Formula, Space group, Case, Functional, Remark, Seebeck coefficient at 300 K (doping 1e+18 per cm³) [μV/K], Seebeck coefficient at 300 K (doping 1e+19 per cm³) [μV/K], Seebeck coefficient at 300 K (doping 1e+20 per cm³) [μV/K], Seebeck coefficient at 300 K (doping 1e+21 per cm³) [μV/K]
ordered Mg₀.₅Cd₀.₅Te, #156, p-type transport, r2SCAN + spin-orbit coupling, "The undoped crystal's own electrons and holes change the coefficient by 10 μV/K or more up to 10¹⁸ per cm³ at 900 K, and the second set's often at heavier doping and lower temperature too. Those values hang on the gap, and on giving electrons and holes the same relaxation time. r2SCAN usually makes a gap too narrow. HSE06 gives these bands a gap of 1.52 eV", 561, 364, 175, 42
Li2 Mo2 O10 U1, #2, p-type transport, HSE06 + spin-orbit coupling, "The holes are so heavy that they may hop rather than move in bands, which the calculation assumes", 792, 593, 394, 188
As1 O5 P1, #19, p-type transport, HSE06 + spin-orbit coupling, "The holes are so heavy that they may hop rather than move in bands, which the calculation assumes", 768, 569, 371, 170
Rb2TeI6, Fm-3m, electrons, HSE06 + spin-orbit coupling, -, -445, -252, -93, -21
Au1 K5 P2, #194, p-type transport, r2SCAN + spin-orbit coupling, "The undoped crystal's own electrons and holes change the coefficient by 10 μV/K or more up to 10¹⁸ per cm³ at 600 K and up to 10¹⁹ at 900 K, and the second set's often at heavier doping and lower temperature too. Those values, of which some even have their sign reversed, hang on the gap, and on giving electrons and holes the same relaxation time. r2SCAN usually makes a gap too narrow. HSE06 gives these bands a gap of 1.23 eV", 752, 554, 355, 156
Sr6Cu(CN2)2N3, P21/c, electrons, HSE06 + spin-orbit coupling, -, -517, -321, -148, -44
Bi1 O4 Sc1, #65, p-type transport, HSE06 + spin-orbit coupling, -, 562, 365, 179, 52
Pt1 Se4, #14, n-type carriers, HSE06 + spin-orbit coupling, -, -7, -10, -38, -38